Computed values

Cu2Ga2TeSe3 (space group No. 5) / DD-r2SCANH with spin-orbit coupling / excess of the least direct gap over the band gap by DD-r2SCANH 0.00 eV